[DFT-r2SCAN] scandium indium nitride (ScInN2) (R-3m), -0.75% biaxial strain in the (0001) plane: E_strain = 2.175 meV per atom, mean in-plane normal stress in the tension-positive convention = -3.511 GPa
[DFT-PBEsol] zirconium platinum gallium antimonide (Zr2Pt2GaSb) (I-42d), +1.6% uniaxial strain along [110]: E_strain = 2.800 meV per atom, uniaxial normal stress (compression negative) = 2.775 GPa